HSE06 gives YCo2NiB [P4/mmm] (remark: doubtful: a missing or small moment may come from starting with too little spin, or none) a softest optical mode frequency at q = 0 (negative if unstable) of 109.6 cm-1. PBEsol gives AgCuTlInS4 [I-4] a softest optical mode frequency at q = 0 (negative if unstable) of 44.59 cm-1. PBEsol predicts that Ba4N2HBr [R-3m] (+0.75% biaxial strain in the (0001) plane) has a softest optical mode frequency at q = 0 (negative if unstable) of 21.91 cm-1. PET-OMat-S (machine-learned potential) gives BaCuSn3 [I4mm] a softest optical mode frequency at q = 0 (negative if unstable) of 60.66 cm-1. r2SCAN gives Be₄SO₃ [Amm2] (+1% equibiaxial strain in (001)) a softest optical mode frequency at q = 0 (negative if unstable) of 144.3 cm-1, an average high-frequency dielectric constant of 3.633 and a n∞ (orientational average) of 1.906. SevenNet-l3i5 (machine-learned potential) gives PtPdH₆ [R3̄] (-1.6% equibiaxial strain in (101̄0)) a softest optical mode frequency at q = 0 (negative if unstable) of -438.4 cm-1. HSE06 predicts that iron monosilicide [P6/mmm] (remark: doubtful) has a softest optical mode frequency at q = 0 (negative if unstable) of 169.8 cm-1. PBEsol predicts that Cs2NaCdF6 [Fm-3m] (+1.2% biaxial strain in the (001) plane) has a softest optical mode frequency at q = 0 (negative if unstable) of 64.40 cm-1.